Computed values

[LAK] Y2B [No. 166]: density of states N(E) averaged over approximately E_F ± 0.2 eV = 1.326 states/eV per atom, mean carrier speed at the Fermi energy = 1.881 10⁵ m/s